Computed values

crystal	symmetry	theory	bulk modulus [GPa]
Li4H8O4IBr2Cl	Pm	MACE-MPA-0 (machine-learned potential)	23
MnFeCoNi	Pmm2, no. 25	MEAM (force field)	187